First-principles data

Q: What does rev-vdW-DF2 give for the reaction Ru(PF3)5* → Ru(PF3)4* + PF3* on Ru(0001) precovered with 5.0 O per nm² (1.59 nm² cell) (remark: this method missed its lab check on clean surfaces' barriers; the barrier may be too high, as the path starts above the reactants' lowest state; the clean surface's value is doubtful; further bonds break past the saddle)?
A: The ΔE_TS relative to the clean surface (gas-phase reference for both) is 0.99 eV.

Q: What does r2SCAN+rVV10//rev-vdW-DF2 give for the dissociation of adsorbed CH3CH(CH3)OH to adsorbed CH3CH(CH2)OH and H on Ir(111) with 3.1 preadsorbed acetylacetonate ligands per nm² (1.61 nm² cell, acac: acetylacetonate) (remark: the same calculation in rev-vdW-DF2 missed its lab check on clean surfaces' barriers; the layer has a lower arrangement that the search missed; the layer rearranges into a higher form than its reference, and a lower one may exist; the search may have missed a lower arrangement of the layer; it binds differently on the clean surface; the clean surface's cell may differ in width)?
A: The ΔE_TS relative to the clean surface (gas-phase reference for both) is 1.08 eV.

Q: What does RPBE//rev-vdW-DF2 give for the Mo–(CH3)3CN bond scission step Mo((CH3)3CN)2(N(CH3)2)2* → Mo((CH3)3CN)(N(CH3)2)2* + (CH3)3CN* on an Mo(110) surface carrying 14.3 Zn atoms nm⁻² (1.75 nm² cell) (remark: it binds differently on the clean surface)?
A: The ΔE_TS relative to the clean surface (gas-phase reference for both) is 4.36 eV.

Task: estimate the r2SCAN+rVV10//rev-vdW-DF2 result for the dissociation of adsorbed HCOOH to adsorbed CHOH and O on Rh(111) with 1.9 preadsorbed acetylacetonate ligands per nm² (1.57 nm² cell, acac: acetylacetonate) (remark: the same calculation in rev-vdW-DF2 missed its lab check on clean surfaces' barriers; the barrier may be too high, as the path starts above the reactants' lowest state; the slab's lower magnetic state isn't used; the clean surface's value is doubtful; the clean surface's cell may differ in width).
Answer: ΔE_TS relative to the clean surface (gas-phase reference for both) 0.01 eV